DFT results

| crystal | space group | system | method | electronic DOS in a window of about ±0.2 eV centered on the Fermi energy [states/eV per atom] |
|---|---|---|---|---|
| GaInNSb | R3m, rhombohedral | uniaxially strained by -1.6% along [0001] | r2SCAN meta-GGA | 0.170 |
| NaGaSeTe | - | sheet | DFT (PBEsol) | 1.089 |